Computed values

## orthorhombic AgPdSrBa [Amm2, no. 38], -1% (001) biaxial strain
PET-OMat-S (machine-learned potential) results
energy difference ΔE with respect to the unstrained lattice: 1.009 meV/atom
avg. in-plane stress (+ = tension): -0.493 GPa

## In5Ga2P5As2 [R3m], +1.5% biaxial strain in the (0001) plane, other dimensions held
PET-MAD-S 1.6 (machine-learned potential) results
energy difference ΔE with respect to the unstrained lattice: 5.232 meV/atom
avg. in-plane stress (+ = tension): 2.177 GPa

## Mg4ZnO5 [I4/mmm], +1.2% biaxial strain in the (001) plane
rigid-ion Morse (force field) results
energy difference ΔE with respect to the unstrained lattice: 2.631 meV/atom
avg. in-plane stress (+ = tension): 3.606 GPa

## ferroelectric lithium niobate, -0.5% (11-20) biaxial strain
PET-OMat-S (machine-learned potential) results
energy difference ΔE with respect to the unstrained lattice: 0.424 meV/atom
avg. in-plane stress (+ = tension): -1.181 GPa

## K4ZnSb2 [R-3m], +2% biaxial strain in the (10-10) plane, other dimensions held
r²SCAN results
energy difference ΔE with respect to the unstrained lattice: 3.649 meV/atom
avg. in-plane stress (+ = tension): 0.651 GPa

## brownmillerite-type In$_2$Sr$_2$O$_5$, uniaxially strained by +1.6% along [100]
PET-MAD-S 1.6 (machine-learned potential) results
energy difference ΔE with respect to the unstrained lattice: 1.262 meV/atom
σ (uniaxial, tension positive): 1.628 GPa

## tetragonal HgCdS$_2$ [I-42d, no. 122], +0.5% (100) biaxial strain
r2SCAN-L results
energy difference ΔE with respect to the unstrained lattice: 0.097 meV/atom
avg. in-plane stress (+ = tension): 0.187 GPa

## hexagonal tricobalt nitride, -0.75% (11-20) biaxial strain
PET-OMat-S (machine-learned potential) results
energy difference ΔE with respect to the unstrained lattice: 1.043 meV/atom
avg. in-plane stress (+ = tension): -2.389 GPa

## orthorhombic Bi$_2$NbTa [Pmm2, no. 25], (010) plane strained biaxially by +2%, remaining dimensions unchanged
GGA-PBEsol results
energy difference ΔE with respect to the unstrained lattice: 13.66 meV/atom
avg. in-plane stress (+ = tension): 4.571 GPa

## wolframite-type indium vanadate [P2/c, no. 13], +3% (001) biaxial strain
GGA-PBEsol results
energy difference ΔE with respect to the unstrained lattice: 15.21 meV/atom
avg. in-plane stress (+ = tension): 6.994 GPa

## ε1-copper germanide, -0.75% (001) biaxial strain
PET-OMat-S (machine-learned potential) results
energy difference ΔE with respect to the unstrained lattice: 0.761 meV/atom
avg. in-plane stress (+ = tension): -1.294 GPa

## SnSiO4 [Cmmm], +3% biaxial strain in the (010) plane
GGA-PBEsol results
energy difference ΔE with respect to the unstrained lattice: 36.59 meV/atom
avg. in-plane stress (+ = tension): 18.63 GPa

## half-Heusler yttrium platinum antimonide, uniaxially strained by -1.5% along [111]
GGA-PBEsol results
energy difference ΔE with respect to the unstrained lattice: 2.574 meV/atom
σ (uniaxial, tension positive): -2.185 GPa

## 2H-gold, uniaxially strained by -0.5% along [11-20]
GGA-PBEsol results
remark: doubtful: the k-mesh, or the interpolation on it, may be too coarse
energy difference ΔE with respect to the unstrained lattice: 0.184 meV/atom
σ (uniaxial, tension positive): -0.758 GPa

## monoclinic Pb$_3$SnF$_4$Br$_4$ [Cm, no. 8], uniaxially strained by -1.6% along [010]
optB88-vdW results
remark: doubtful: the cells may differ in a second way, such as a distortion that only some of them made, so their differences needn't come from the stated change
energy difference ΔE with respect to the unstrained lattice: 1.858 meV/atom
σ (uniaxial, tension positive): -0.854 GPa

## post-perovskite magnesium metagermanate, +1% (100) biaxial strain
r²SCAN results
energy difference ΔE with respect to the unstrained lattice: 2.617 meV/atom
avg. in-plane stress (+ = tension): 4.507 GPa

## Al3As2Sb [I-4m2], -3% biaxial strain in the (001) plane
PET-OMat-S (machine-learned potential) results
energy difference ΔE with respect to the unstrained lattice: 14.45 meV/atom
avg. in-plane stress (+ = tension): -3.114 GPa

## tetragonal BSi$_2$As [I-42d, no. 122], -0.5% (100) biaxial strain
LDA results
energy difference ΔE with respect to the unstrained lattice: 0.580 meV/atom
avg. in-plane stress (+ = tension): -1.145 GPa

## trigonal Sc$_2$O$_2$S (scandium oxysulfide) [P-3m1, no. 164], -4.5% strain along the [0001] axis, no transverse cell relaxation
N12 results
energy difference ΔE with respect to the unstrained lattice: 23.25 meV/atom
σ (uniaxial, tension positive): -12.46 GPa

## rhombohedral Zn$_4$CdS$_3$Te$_2$ [R3m, no. 160], -1.5% (11-20) biaxial strain
Stillinger-Weber (force field) results
energy difference ΔE with respect to the unstrained lattice: 5.031 meV/atom
avg. in-plane stress (+ = tension): -2.239 GPa

## Cu2HgSnSe2Te2 [Fmm2], +0.5% uniaxial strain along [010]
SevenNet-0 (machine-learned potential) results
energy difference ΔE with respect to the unstrained lattice: 0.062 meV/atom
σ (uniaxial, tension positive): 0.134 GPa

## trigonal SnHfS$_4$ [P3m1, no. 156], +1.5% (0001) biaxial strain
vdW-DF-C09 results
energy difference ΔE with respect to the unstrained lattice: 4.755 meV/atom
avg. in-plane stress (+ = tension): 2.216 GPa

## alpha-beryllium oxide, uniaxially strained by +3.6% along [1-100]
r²SCAN results
energy difference ΔE with respect to the unstrained lattice: 10.65 meV/atom
σ (uniaxial, tension positive): 14.08 GPa

## tetragonal Zn$_3$PdRh$_2$ [P4/mmm, no. 123], (100) plane strained biaxially by +1%, remaining dimensions unchanged
PET-OMat-S (machine-learned potential) results
energy difference ΔE with respect to the unstrained lattice: 2.869 meV/atom
avg. in-plane stress (+ = tension): 3.214 GPa